r2SCAN on HSE06 geometries gives the O vacancy complexed with Si on the Hf site in HfSiO₄ (I4₁/amd) (charge +1, spin 1/2, about Cs symmetry, nucleus: O with 1 Si at 1.59 Å and 1 Hf at 2.00 Å, 3.51 Å from the atom with the most spin, mean of 2 alike) (remark: this charge is never the stable one) a CQ(¹⁷O) of -3.10 MHz and a N↑ − N↓ in the atom's Voronoi cell of 0.018 electrons.
rev-vdW-DF2//r2SCAN+rVV10 predicts that the reaction PbI* + F* + SiI4(g) → PbI2* + SiFI3(g) at a top Pb atom (originally bonded to 7 F) on β-PbF2(111) (1.35 nm² cell) (remark: not checked against measurements; may include a rearrangement of the surface) has a ligand uptake energy (negative = exothermic) of -0.96 eV.
LDA predicts that a parallel bilayer of boron phosphide midway between Ab Bc and Ab Ca stacking (sites lettered from the bottom, anions in capitals) (remark: not checked against measurements) has an energy relative to Ab Bc stacking of 12.32 meV per unit cell and a vertical distance between the nearest atomic planes of adjacent layers of 3.643 angstrom.
LAK with a full core hole on r2SCAN geometries predicts that an O atom (neighbours Ga at 1.85 Å (which has 5 O), Zn at 1.90 Å (4 O), In at 2.21 Å (6 O)) in amorphous multicomponent oxide with In, Ga and Zn cations in a mole ratio of 2:1:1 (defect-free, quenched sample 8, 1 eV broadening, energy scale calibrated to ZnO's measured peak) (remark: not checked against measurements; a learned potential made the glass) has a σ_peak (O K-edge absorption, 1st of 3 peaks) of 0.89 Mb, a σ_abs at O K-edge peak 2 of 3 of 0.85 Mb and an O K-edge XAS peak height (absolute cross section, 3rd of 3 peaks) of 0.35 Mb.
PBEsol predicts that the band of the O-H stretch of weakly hydrogen-bonded OH bonded to Si (the higher in wavenumber of 2 such; one mode per cell) at the reacting site after the step O-SiMe3* + MoO2Cl2 → O-MoO2Cl* + SiMe3Cl (earlier: SiMe3(NMe2) binds at O-H and loses NMe2 as HNMe2) on alpha-cristobalite SiO₂ (101) surface carrying 4.9 × 10¹⁴ single silanols/cm² (1.6 nm² cell) (remark: not checked against measurements; the product may have lower forms) has a per-cell infrared absorption intensity for light polarized normal to the surface of 0.7 km/mol.
PBEsol gives the IrAl(110)/O-terminated α-quartz SiO₂(0001) coincidence interface with Cl substituted on Al sites (one solute atom per 1.27 nm², matched at 10:6 surface cells, rotated by 0°, SiO2 strained by 1.4% and -0.6%) (remark: the same calculation in r2SCAN missed its lab check; an idealized interface, with no sites tried inside the SiO2; the partner has distorted; a lower, rearranged form isn't counted; the conductor would break within itself first; the fracture surfaces are metastable; the bare oxygen-rich face may have a lower form) a Rice-Wang change in work of separation per solute atom, solute on the IrAl fracture surface (negative if embrittling) of -3.18 eV.
HSE06 on r2SCAN geometries predicts that a Ga atom (bonded to 4 O; 3.05 Å from the defect) at an O vacancy (charge +2; the missing O was bonded to 1 In, 1 Ga and 1 Zn; nearest metals Ga at 2.0 Å, Zn at 2.3 Å, In at 2.8 Å, Ga at 3.1 Å and Zn at 3.1 Å) in amorphous multicomponent oxide with In, Ga and Zn cations in a mole ratio of 1:4:1 (remark: such values missed their lab check; a learned potential made the glass; includes a lasting rearrangement of the glass) has a C_Q(⁷¹Ga) of 9.6 MHz.
RPBE//r2SCAN+rVV10 predicts that the ligand transfer F* + AlCl(CH3)2 → CH3* + AlFCl(CH3), which hands CH3 to a top Si atom (originally bonded to 3 N and 1 F) on β-Si₃N₄(0001) with F and NH coverages of 6.0 and 6.0 nm⁻², respectively (1.50 nm² cell) (remark: not checked against measurements) has an initial-state adsorption energy E_ads (negative values indicate binding) of 0.07 eV, a net reaction energy including product desorption, relative to the separated reactants of -0.12 eV, an energy of reaction from the isolated reactants to the adsorbed products, without desorption of 0.15 eV and a desorption energy (E_des) of the gas-phase product of -0.28 eV.
TASK on r2SCAN+rVV10 geometries gives HfS2 (P-3m1) with Br on 1.04% of the S sites (3.1×10²⁰ cm⁻³) (bulk layered crystal, periodic array of neutral dopants, at the undoped r2SCAN+rVV10 lattice, no spin-orbit coupling) (remark: not checked against measurements) a dopant-induced VB edge shift (host-core reference) of -0.025 eV, a spectral weight retained by the valence band edge of 98 %, a Br share of the VB edge of 0.4 %, a doping-induced conduction band edge shift (aligned at the host cores) of -0.035 eV, a retained spectral weight at the conduction band minimum (CBM) of 81 % and an atom-projected weight of Br at the conduction band edge EC of 0.1 %.
HSE06 gives Li substituting for Al complexed with Hf substituting for Al in 2H-AlN (charge +1, spin 1, about Cs symmetry, nucleus: Al with 4 N at 1.87 to 1.89 Å, 1.89 Å from the atom with the most spin, mean of 2 alike, the higher in isotropic coupling's size of 2 such) an e²qQ/h of ²⁷Al of 3.94 MHz, a quadrupole asymmetry parameter of 0.52, a N↑ − N↓ in the atom's Voronoi cell of -0.002 electrons, a s-projected spin magnetization within the atom's PAW sphere of -0.003 electrons, a spin-up minus spin-down p occupation in the atom's PAW sphere of -0.005 electrons and a Nd↑ − Nd↓ in the atom's PAW sphere of 0.004 electrons.
PBEsol ΔSCF on r2SCAN+rVV10 geometries predicts that an F atom (bonded to Si, and to Hf of the surface) of intact adsorbed SiF2 on am-HfO₂ with a surface OH concentration of 6.7 per nm² (coverage 0.84 per nm²) (remark: not checked against measurements; one small patch, and a learned potential made the glass) has a F 1s core-level shift (CLS) from the line of F bound to Si in gas-phase SiF₂ of -2.89 eV.
PBE0-D3(BJ)/SMD//B3LYP-D4 with no outer waters predicts that the aqueous conversion of [Hg(C2H7NO)2]²⁺ (roughly seesaw, singlet, ligand bound by 2 alcohol OH and 2 amine N, protonated at coordinated alcohol O ×2) to [Hg(C2H7NO)2(H2O)]²⁺ (seesaw, singlet, ligand bound by 1 alcohol OH and 2 amine N, protonated at alcohol O and coordinated alcohol O) (balanced by liquid water; ligand, in any protonation state: ethanolamine) (remark: not checked against measurements) has a change in standard Gibbs free energy at 25 °C of 12.8 kJ mol⁻¹.
rev-vdW-DF2 on r2SCAN+rVV10 geometries gives a single Br atom on suspended graphene containing a double vacancy (remark: r2SCAN+rVV10 missed the one such barrier measured; bonds of the sheet break open; partly strain, at r2SCAN+rVV10's lattice constant) an ETS for permeation (relative to the free atom) of 1.13 eV, a saddle-point energy for passage through the sheet, referenced to ½ Br₂ of 2.37 eV and a ΔETS (permeation, pristine-sheet adatom reference) of 1.99 eV.
optB86b-vdW on r2SCAN geometries gives the Be interstitial in TiN (Fm3̄m) (remark: not checked against measurements) a solution energy of Be relative to bulk Be of 3.70 eV.
ωB97M-V/SMD//B3LYP-D4 predicts that the reaction of water with Ge(OH)₃-OSiH₃ (SiGe oxide cluster model) that breaks the Ge–O bond in aqueous solution (2 further explicit waters, in pure water, associative path) (remark: this method missed its lab check) has an overall free-energy barrier ΔG‡ (25 °C, largest climb from the reactants or any earlier minimum) of 62.4 kJ mol⁻¹ and a log10 of the pseudo-first-order Eyring rate constant per bond in s⁻¹ at 25 °C in pure water of 1.9.
r2SCAN+rVV10 with HSE06 band edges predicts that the Si interstitial in Mg₃CdTe₄ (P4̄3m) (an ordered alloy, in the growth that favours it most, with chemical potentials relative to the elements of 0 eV for Si) (remark: a lower state may be missing; the guest may have taken a host atom's site; an unsure finite-size correction; not checked against measurements) has a formation energy E_f of the defect with charge +4 for a Fermi level at the top of the valence band of 0.05 eV.
r2SCAN ΔSCF gives Y substituting for Ge complexed with Si substituting for Ge in α-quartz GeO₂ (charge -1, atom: Y with 4 O at 2.10 to 2.12 Å, part of the defect) (remark: such values missed their lab check, which had only other elements) an Y 3d BE shift referenced to the yttrium-on-germanium defect with charge -1 of 0.01 eV, an initial-state term of ΔEB(Y 3d) (reference: Y on the Ge site, defect charge -1) of -0.03 eV and a final-state contribution to the Y 3d core-level shift relative to Y on the Ge site in charge state -1 of 0.04 eV.
r2SCAN+rVV10//rev-vdW-DF2 gives the reaction HN(CH3)2* → N(CH3)2* + H* on Ni/Si-terminated NiSi(010) (axes b < a < c) (remark: not checked against measurements) a ΔrE for separately adsorbed species of -0.30 eV.
r2SCAN predicts that an O atom (bonded to 3 Ga; 3.33 Å from the defect) at interstitial H (charge -1; as a hydroxyl; nearest metals Ga at 2.4 Å, Zn at 2.5 Å, Zn at 2.5 Å, Ga at 2.6 Å and Ga at 2.7 Å) in amorphous Ga-Zn oxide (Ga:Zn = 5:1) (remark: not checked against measurements; a learned potential made the glass; metals trap two of the electrons; includes a lasting rearrangement of the glass; without the cell's charged background, about 0.2 eV higher per unit of positive charge; with the core hole its sign may differ) has an initial-state ΔBE(O 1s) vs. the O mean in the defect-free film of 0.82 eV and an initial-state O 1s core-level shift (CLS) from the same atom's binding energy in the pristine structure of 0.61 eV.
LDA + Kubo-Greenwood on PBEsol geometries gives Ta₄₅C₃₀N₂₅ as a non-crystalline solid (melt-quenched, atoms at rest) (remark: the same calculation in r2SCAN missed its lab check on glasses; the true value may be far higher, owing to localization; some light atoms bonded to each other; a learned potential made the glass) a ρ0 of 286 micro-ohm cm.
r2SCAN+rVV10 predicts that (Y,Nb)-codoped HfO₂ in the non-polar Pbcn phase, with Y on 6.25% and Nb on 6.25% of cation sites (clamped to the polar phase's (001) plane at 0% biaxial strain, in its own lowest orientation, one quasi-random Hf28Y2Nb2O64 cell) has an effective coordination number of O of 2.9 and an average first-shell bond length of O of 2.087 angstrom.
HISS + one-dimensional multiphonon theory with HSE06 coupling predicts that Cu substituting for Ti in tetragonal SrTiO₃ (I4/mcm) (net spin 2 μB at charge -1 and 1 μB at charge -2) (remark: the carrier changes its orbital on the way; depends on the cell's size; may include a distortion of the host itself; from an extrapolated curve; depends on where the coupling is taken; such values missed their lab check badly, and real capture can be far faster) has a direct nonradiative multiphonon electron capture cross section at T = 300 K, initial charge state -1 of 1.4e-20 cm².
HSE06 (relaxed in HSE06) + transition-state theory with r2SCAN prefactors gives an interstitial N₂ molecule in amorphous In-Ga-Zn oxide (In:Ga:Zn = 1:1:4) (mean over sites beside voids) (remark: a learned potential made the glass; not checked against measurements; a lower hop is often missed; one hop doesn't show how mobile it is) a lg of the lowest-barrier N₂ hop rate in s⁻¹ at 100 °C and charge 0 of -12.0, a lg of the lowest-barrier N₂ hop rate in s⁻¹ at 250 °C and charge 0 of -5.0 and a lg of the lowest-barrier N₂ hop rate in s⁻¹ at 400 °C and charge 0 of -1.1.
HISS predicts that interstitial Cu near the interface of amorphous SiO2 on amorphous InGaZnO4 (0.2 Å into the amorphous InGaZnO4 from interface 2, bonded to 4 O at charge +3, bonded to 2 O at charge +1) (remark: one site in one model; one charge is only metastable; the glass itself may hold the carrier; not converged with the cell's size) has a +3/+2 CTL referenced to the VBM of amorphous InGaZnO₄ of -0.17 eV.